First-principles data

DFT (LDA) gives MgZnGa in P63/mmc a formation energy of -0.15 eV/atom. DFT-PBEsol gives Al4NbGa3 in I4/mmm a formation energy of -0.03 eV/atom.